Calculated properties

At the PBEsol on HSE06 geometries level, Ca$_{\mathrm{Y}}$ in bixbyite Y$_{2}$O$_{3}$ (charge 0, spin 1/2, on the Y site with 6 O at a mean 2.28 Å, about C1 symmetry, nucleus: Ca with 6 O at 2.29 to 2.52 Å, part of the defect, 2.52 Å from the atom with the most spin) (remark: a lower, rearranged state exists) shows a C$_{Q}$(⁴³Ca) of -3.86 MHz and an integrated spin magnetization in the atom's Voronoi volume of -0.001 electrons.